Simulation summary

At the r2SCAN meta-GGA level, Nb4V2Si5 [Ibam] shows a magnetic moment of 0.00 μB per atom.